Formula & Space group & Theory & Remark & Total-energy difference E − E_Pmm2 [meV/atom] \\
\hline
tetragonal ordered PbZr$_{0.5}$Ti$_{0.5}$O$_{3}$ & #99 & revPBE & doubtful: it includes the strain energy of another functional's geometry & -5.91 \\
orthorhombic ditantalum pentoxide (Ta$_{2}$O$_{5}$) & #55 & MACE-MPA-0 (machine-learned potential) & doubtful & 33.45 \\